* ZrTaSn2S8 (space group P2/m): r2SCAN+D3(BJ) density of electronic states g(E) within roughly 0.4 eV on either side of the Fermi level 0.235 states/eV per atom